A defect pair of Ga on the Ti site and an O-site vacancy in rutile TiO2 in P42/mnm (charge 0, spin 1/2, about C1 symmetry, nucleus: Ti with 6 O at 2.00 to 2.02 Å, with the most spin) was studied in r2SCAN on HSE06 geometries (remark: hardly checked against measurements for such a metal; the defect's images may have set the spin's place; the orbital term is left out, and may be large; in a test radical the isotropic part was over 25% off the all-electron value), where its ⁴⁷Ti anisotropic hyperfine coupling b (A∥ = a + 2b) equals 7.94 MHz.
A defect pair of Mg on the Al site and Ti on the Al site in wurtzite AlN in P63mc (charge -1, spin 1/2, about Cs symmetry, nucleus: Ti with 4 N at 1.90 to 2.09 Å, part of the defect and with the most spin) was studied in PBEsol on HSE06 geometries (remark: transition-metal guests' couplings missed their lab check; the orbital term is left out, and may be large), where its ⁴⁷Ti anisotropic hyperfine coupling b (A∥ = a + 2b) equals 13.7 MHz.
A defect pair of Ti on the Hf site and a Li interstitial defect in monoclinic HfO2 in P21/c (charge 0, spin 1/2, about C1 symmetry, nucleus: Ti with 7 O at 2.02 to 2.41 Å and 1 Li at 2.31 Å, part of the defect and with the most spin) was studied in r2SCAN on HSE06 geometries (remark: transition-metal guests' couplings missed their lab check; the orbital term is left out, and may be large; in a test radical the isotropic part was over 25% off the all-electron value), where its ⁴⁷Ti anisotropic hyperfine coupling b (A∥ = a + 2b) equals -14.6 MHz.